- gaseous SiCp, name: (cyclopentadienyl)silicon: binary-encounter-Bethe (BEB) theory on G0W0 levels//ωB97X-D3(BJ) (remark: not checked against measurements) 50 eV total electron ionisation (EI) cross-section 16.1 Å², 70 eV total electron ionisation (EI) cross-section 16.4 Å², 100 eV total electron ionisation (EI) cross-section 15.5 Å², 200 eV total electron ionisation (EI) cross-section 11.8 Å², 500 eV total electron ionisation (EI) cross-section 6.70 Å², 1000 eV total electron ionisation (EI) cross-section 4.01 Å²
- gaseous Mo(EtCp)(NO), name: (ethylcyclopentadienyl)(nitrosyl)molybdenum: binary-encounter-Bethe (BEB) theory on G0W0 levels//ωB97X-D3(BJ) (remark: not checked against measurements; a ground state's spin is unsure) 50 eV total electron ionisation (EI) cross-section 26.8 Å², 70 eV total electron ionisation (EI) cross-section 28.1 Å², 100 eV total electron ionisation (EI) cross-section 27.3 Å², 200 eV total electron ionisation (EI) cross-section 21.7 Å², 500 eV total electron ionisation (EI) cross-section 12.7 Å², 1000 eV total electron ionisation (EI) cross-section 7.72 Å²
- gaseous AsMe2(NiPr2), name: (diisopropylamino)dimethylarsine: binary-encounter-Bethe (BEB) theory on G0W0 levels//ωB97X-D3(BJ) (remark: not checked against measurements) 50 eV total electron ionisation (EI) cross-section 30.1 Å², 70 eV total electron ionisation (EI) cross-section 31.4 Å², 100 eV total electron ionisation (EI) cross-section 30.1 Å², 200 eV total electron ionisation (EI) cross-section 23.4 Å², 500 eV total electron ionisation (EI) cross-section 13.5 Å², 1000 eV total electron ionisation (EI) cross-section 8.12 Å²
- gaseous B(vinyl)2, name: divinylboron: binary-encounter-Bethe (BEB) theory on G0W0 levels//ωB97X-D3(BJ) (remark: not checked against measurements) 50 eV total electron ionisation (EI) cross-section 12.6 Å², 70 eV total electron ionisation (EI) cross-section 13.1 Å², 100 eV total electron ionisation (EI) cross-section 12.5 Å², 200 eV total electron ionisation (EI) cross-section 9.64 Å², 500 eV total electron ionisation (EI) cross-section 5.55 Å², 1000 eV total electron ionisation (EI) cross-section 3.34 Å²